First-principles data

Compound; Space group; Case; Method; Remark; Result
rhombohedral Te4O9; No. 148; substitutional Ag on the Te site (6-fold site), 1 of 8 replaced; MS2; doubtful: it includes the strain energy of another functional's geometry; substitution energy 6.9 eV
rhombohedral K4CdP2; No. 166; -; PET-OMat-S (machine-learned potential); -; bulk modulus 16 GPa
orthorhombic Sc4Li2Al3Ga; No. 38; -; GAM; doubtful: it relaxed to a cell whose proportions differ from the given one's by over 8%; formation energy -0.1 eV per atom
RuNi2Al3; P4/mmm; (101) surface, 11.2 Å film; PBEsol; -; surface energy 2.6 J/m²
(110)-oriented cubic Ru2GeSi surface; No. 225; film 6.3 angstroms in thickness; r2SCAN+SOC; -; density of states within about 0.2 eV of the Fermi level 0.522 states/eV per atom
Be2Zn3SSe4; I-4m2; (100) surface, 3.8 Å film; PBEsol; -; electron affinity 2.9 eV
(010)-oriented monoclinic Hf3TaNb2C6 surface; No. 12; film 14.4 angstroms in thickness; PBEsol; -; density of states within about 0.2 eV of the Fermi level 0.325 states/eV per atom
monoclinic NbW3Se5Te3; No. 8; -; rVV10; doubtful: it relaxed to a cell whose proportions differ from the given one's by over 8%; density of states within about 0.4 eV of the Fermi level 0.475 states/eV per atom
Pt2SSe3; -; neutral S antisite on the Pt site (next to 1 S and 5 Se) in a sheet, 24 atoms per supercell; TM; doubtful; ionization energy 5.4 eV
rhombohedral Ir2CoAl4; No. 166; neutral missing Al atom (11-fold site), 28-site supercell, all Δμ = 0 relative to the elemental phases; PET-OMat-S (machine-learned potential); -; formation energy 3.5 eV
(100)-oriented orthorhombic Hg2Zn3S5 surface; No. 44; film 7.8 angstroms in thickness; HSE06; -; ionization energy 6.5 eV
hexagonal PtAu3; No. 187; substitutional Ag on the Pt site, 1 of 9 replaced; r2SCAN; doubtful; substitution energy 0.0 eV